Within r2SCAN meta-GGA, NaWO₃F (space group #36) is found to have a V/N of 13.3 Å^3/atom. ScHfOs₂ (space group #225) was studied in r2SCAN meta-GGA, where its V/N equals 16.7 Å^3/atom.